| Formula | Symmetry | Method | Bulk modulus [GPa] |
|---|---|---|---|
| Cu2Li5Ge2 | P-3m1 | r2SCAN | 45 |